Computed values

According to r2SCAN, RbGdSeS [P2/m, No. 10] has a highest spin moment of any atom of 6.770 Bohr magnetons.
At the PBEsol level, NdYGa$_{4}$Sb$_{2}$ [P4/mmm, No. 123] ((1+1) SL) shows a highest spin moment of any atom of 3.045 Bohr magnetons.
At the HSE06 level, Fe$_{2}$MnPt$_{2}$Ni [P4mm, No. 99] (remark: not the ground state) shows a highest spin moment of any atom of 4.080 Bohr magnetons.
At the HSE06 level, Ba$_{2}$FeRuO$_{6}$ [Fm$\bar{3}$m, No. 225] shows a highest spin moment of any atom of 4.159 Bohr magnetons.
According to HSE06, PbFCl-type NdSeF has a highest spin moment of any atom of 2.846 Bohr magnetons.
According to HSE06, HoCsS2 [R-3m] (remark: not the ground state) has a highest spin moment of any atom of 3.998 Bohr magnetons.
At the HSEsol level, ordered Hf$_{0.5}$Ti$_{0.5}$I$_{2.5}$Br$_{0.5}$ [Cm, No. 8] ((1+1) SL) (remark: doubtful) shows a highest spin moment of any atom of 1.389 Bohr magnetons.
According to MGGAC, Rb2MnBr2Cl2 [Cmm2] (2 + 2 superlattice) (remark: not the ground state) has a highest spin moment of any atom of 4.579 Bohr magnetons.
At the HSE06 level, K$_{2}$TiCl$_{5}$ [P4/mmm, No. 123] shows a highest spin moment of any atom of 0.890 Bohr magnetons.
According to AM05+U, USTe [P4/nmm, No. 129] has a highest spin moment of any atom of 2.197 Bohr magnetons.
According to r2SCAN, α-MnSe [Fm$\bar{3}$m, No. 225] (remark: not the ground state) has a highest spin moment of any atom of 4.645 Bohr magnetons.
At the BEEF-vdW level, TiWCoCu [Pm, No. 6] (remark: doubtful) shows a highest spin moment of any atom of 0.376 Bohr magnetons.
According to rMS-RPBEl, Y2MoO2 [I4/mmm] has a highest spin moment of any atom of 3.018 Bohr magnetons.
At the TM level, a nanosheet of CrSCl (bilayer, 180° twist, Cl on top of Cl) shows a highest spin moment of any atom of 2.968 Bohr magnetons.
At the N12-SX level, CuAgAlFeS4 [I-4] (1 + 1 superlattice) (remark: not the ground state) shows a highest spin moment of any atom of 3.637 Bohr magnetons.
At the PBEsol+U level, CsGdSeS [P2/m, No. 10] ((1+1) SL) shows a highest spin moment of any atom of 6.873 Bohr magnetons.
According to PBEsol, ordered CeSeBr$_{0.5}$Cl$_{0.5}$ [P$\bar{4}$m2, No. 115] ((1+1) SL) has a highest spin moment of any atom of 0.883 Bohr magnetons.
According to LDA, Cu$_{2}$CrSbTe$_{4}$ [R$\bar{3}$m, No. 166] ((2+2) SL) has a highest spin moment of any atom of 3.211 Bohr magnetons.
At the WC level, Sr2MnZnO2SeS [P3m1] (1 + 1 superlattice) shows a highest spin moment of any atom of 3.972 Bohr magnetons.
At the HSE06 level, MnPtSe$_{2}$S$_{2}$ [P2/m, No. 10] ((4+4) SL) shows a highest spin moment of any atom of 3.677 Bohr magnetons.
According to HSE06, ErVS$_{4}$ [I4$_{1}$/amd, No. 141] has a highest spin moment of any atom of 2.998 Bohr magnetons.
At the BEEF-vdW level, Li2Au2Ni [Pmmn] (2 + 2 superlattice) (remark: doubtful) shows a highest spin moment of any atom of 0.243 Bohr magnetons.
According to HSE06, EuLiTeF [P4/nmm, No. 129] has a highest spin moment of any atom of 6.725 Bohr magnetons.
According to r2SCAN+rVV10, MnPtS4 [C2/m] has a highest spin moment of any atom of 3.204 Bohr magnetons and a median energy of optical excitations of 2.353 eV.
At the PBEsol level, Cd1 Co2 Nd1 [Pmma] shows a highest spin moment of any atom of 2.963 Bohr magnetons.
According to LDA, VSnO$_{4}$ [Cmmm, No. 65] ((1+1) SL) has a highest spin moment of any atom of 0.784 Bohr magnetons.
According to PBEsol, ordered AmOBr$_{0.5}$Cl$_{0.5}$ [P4mm, No. 99] ((1+1) SL) has a highest spin moment of any atom of 6.024 Bohr magnetons.
According to HSE06, CoNi3Se2S2 [Cmm2] (1 + 1 superlattice) (remark: doubtful) has a highest spin moment of any atom of 2.167 Bohr magnetons.
According to PBEsol0, Eu$_{2}$Li$_{2}$Te$_{2}$HF [P2$_{1}$/m, No. 11] ((2+2) SL) has a highest spin moment of any atom of 6.843 Bohr magnetons.
At the HSE06 level, U$_{2}$SOTe$_{2}$ [P2$_{1}$/m, No. 11] ((2+2) SL) shows a highest spin moment of any atom of 2.055 Bohr magnetons.
At the PBEsol+SOC level, LaCmBr$_{3}$Cl$_{3}$ [P$\bar{6}$, No. 174] ((1+1) SL) shows a highest spin moment of any atom of 6.487 Bohr magnetons and a maximum on-site orbital magnetic moment (absolute value) of 0.097 Bohr magnetons.
At the PBEsol+U level, DyAsO4 [I41/amd] shows a highest spin moment of any atom of 4.926 Bohr magnetons.